First-principles data

[DFT (r2SCAN)] orthorhombic InCuAg3 (space group Pnma), (100) facet, film 3.5 angstroms in thickness: mean distance to the nearest neighbour = 2.661 Å, distance between the film's outermost nuclei = 2.467 Å, shortest distance between two atoms = 2.332 Å
[HSE12] tetragonal Ir5VNb4 (space group P4/mmm): density of states within about 0.2 eV of the Fermi level = 0.625 states/eV per atom
[PET-MAD-S 1.6 (machine-learned potential)] monoclinic Pd2Sc3Ge4 (space group C2/m), neutral vacancy on the Pd sublattice, vs. pure elements, 27 atoms/cell: formation energy = 1.43 eV
[DFT-PBEsol] β-platinum(IV) oxide (space group Pnnm), (110) facet, film 9.5 angstroms in thickness: surface energy = 1.29 J/m2
[HSE12s] triclinic TiHf2Te9 (space group P-1): calculated band gap = 0.00 eV
[PBEsol+DMFT] tetragonal ordered Hf0.5Ti0.5Ag (space group P4mm), (110) facet, film 4.7 angstroms in thickness: calculated band gap = 0.00 eV
[hybrid DFT (HSE06)] trigonal HgPbS2 (space group P3m1): lattice constant a = 4.182 Å, lattice constant c = 7.104 Å, density = 7.284 g/cm³, mean distance to the nearest neighbour = 2.615 Å, mean distance from S to its 3 nearest neighbours = 2.656 Å
[DFT (r2SCAN)] RhPt5 (space group Cmmm), (100) surface, 7.8 Å film: density of states within about 0.2 eV of the Fermi level = 1.612 states/eV per atom
[DFT (r2SCAN)] Pt5Cu (space group C2/m), (110) surface, 5.3 Å film: density of states within about 0.2 eV of the Fermi level = 1.401 states/eV per atom
[DFT-PBEsol] rhombohedral Ga3Co4Mn (space group R-3m) (remark: doubtful: the average over energy may be far from the value at the Fermi level itself, and can even change the other way): density of states within about 0.4 eV of the Fermi level = 0.625 states/eV per atom, spin polarisation near the Fermi level = 32.80 %
[DFT (r2SCAN)] tetragonal TiZr2Mg (space group P4/mmm), (110) facet, film 8.5 angstroms in thickness: surface energy = 1.59 J/m2
[vdW-DF-cx] tetragonal ZnAg2GeSe4 (space group I-4), Ge-site Ga, substitution level 1/5 (remark: doubtful: it includes the strain energy of another functional's geometry): substitution energy = -0.44 eV
[hybrid DFT (HSE06)] orthorhombic CoNbTa (space group Fmmm), Co-site Zn, substitution level 1/12: substitution energy = 0.64 eV
[TM] orthorhombic Fe2CuSrF8 (space group Cmmm): largest spin moment on one atom = 3.867 μB
[SevenNet-0 (machine-learned potential)] Zr2TaC2 (space group C2/c), neutral Zr vacancy (site 2 of 2), 30-atom cell, from the pure elements: formation energy = 4.34 eV
[HSE06+BSE] In2PbF4 (space group I4/mmm), sheet, 1 layer: binding energy of the lowest direct exciton = 1.197 eV, energy of the lowest bright exciton = 2.413 eV